Calculated properties

| formula | case | method | remark | ¹⁷O quadrupole coupling constant (C_Q) [MHz] | quadrupolar asymmetry parameter ηQ |
|---|---|---|---|---|---|
| amorphous In-Ga-Zn oxide (In:Ga:Zn = 5:1:6) | O atom (bonded to 2 In, 1 Ga and 1 Zn; 2.56 Å from the defect) at an O vacancy holding one H (charge +1; as H on metal; the missing O was bonded to 1 In, 1 Ga and 2 Zn; nearest metals Ga at 1.8 Å, Zn at 2.0 Å, In at 2.1 Å, Zn at 2.7 Å and Zn at 3.0 Å) | r2SCAN | such values missed their lab check; a learned potential made the glass | -1.96 | 0.77 |